Simulation summary

Compound & Symmetry & System & Functional & Result \\
\hline
V3Pd5 & Cmmm & Ti substituting for V (next to 8 Pd and 4 V), 1 in 12 & PET-OMat-S (machine-learned potential) & substitution energy E_sub -0.68 eV \\
Sn5S2Se8 & C2/m & sheet, 1 layer & rev-vdW-DF2 & theoretical direct gap Eg,dir 0.728 eV \\